First-principles data

| Compound | Symmetry | Method | Remark | Energy relative to the I4/mmm structure [meV/atom] |
|---|---|---|---|---|
| vanadium(IV) oxide | #141 | revPBE | doubtful: it includes the strain energy of another functional's geometry | 116.3 |